Crystal & System & Functional & Remark & Result \\
\hline
GaN & arsenic–boron defect pair (AsN–BGa), charge +1, spin 1/2, about Cs symmetry, nucleus: Ga with 4 N at 1.95 to 2.10 Å, 3.12 Å from the atom with the most spin & HSE06 & - & ⁶⁹Ga quadrupolar coupling constant C$_{Q}$ 21.1 MHz; η$_{Q}$ 0.75; spin density integrated over the atom's Voronoi cell -0.001 electrons; integrated s spin density inside the atomic PAW sphere -0.001 electrons; N$_{p}$↑ − N$_{p}$↓ in the atom's PAW sphere 0.001 electrons; d-orbital spin population in the atom's PAW sphere 0.001 electrons \\
a single Ti adatom on W(211) & - & transition-state theory on r2SCAN+rVV10 with PBEsol's prefactor & this method missed its lab check on barriers; the program warned about an electronic state; the slab's magnetism may be an artefact; the prefactor is assumed, and may be tenfold off & rate per path of the adatom exchange mechanism with a surface-layer atom at 25 °C 3.4e-26 s⁻¹; rate per path of the adatom exchange mechanism with a surface-layer atom at 100 °C 1.5e-18 s⁻¹; rate per path of the adatom exchange mechanism with a surface-layer atom at 250 °C 7.8e-10 s⁻¹; rate per path of the adatom exchange mechanism with a surface-layer atom at 400 °C 5.3e-05 s⁻¹ \\
alpha-cristobalite SiO$_{2}$ (101) surface carrying 4.9 × 10¹⁴ single silanols/cm² & band of the free O-H stretch of hydrogen-bonded OH2 bonded to Mg (one mode per cell) at the reacting site before the step Mg-O-H* + Hf(NMe2)4 → Mg-O-Hf(NMe2)3* + HNMe2 (earlier: MgCp2 binds at O-H and loses Cp as CpH, then H2O replaces the grafted group's Cp with OH, releasing CpH), in-plane cell area of 1.6 nm² & PBEsol & not checked against measurements; other bonds also changed, which the equation doesn't show & IR intensity per cell with the field normal to the surface 36 km/mol \\
amorphous In-Ga-Zn oxide (In:Ga:Zn = 1:2:1) & In atom (with a share of the trapped electrons; neighbours O at 2.18, 2.20, 2.30 and 2.38 Å; nearest metal Ga at 2.70 Å; 1.98 Å from the defect) at an O vacancy (charge 0; the missing O was bonded to 1 In and 3 Ga; nearest metals Ga at 1.4 Å, In at 2.0 Å, Ga at 2.3 Å, Ga at 2.6 Å and Ga at 3.5 Å) & HSE06 ΔSCF on r2SCAN geometries & not checked against measurements; a learned potential made the glass & In 3d core-level binding energy shift relative to the In average in the defect-free film -0.10 eV \\